Calculated properties

| Crystal | Space group | Theory | Result |
|---|---|---|---|
| hafnium tin oxide HfSn2O6 | #60 | r2SCAN+rVV10 | density ρ 7.92 g/cm³; energy above the lowest-energy combination of other phases 25 meV/atom; E_coh 5.98 eV per atom |
| yttrium chromium sulfide Y2Cr2S5 | #13 | r2SCAN+rVV10 | density ρ 4.13 g/cm³; energy above the lowest-energy combination of other phases 44 meV/atom; E_coh 5.21 eV per atom; D(E_F) 0.21 per eV per atom |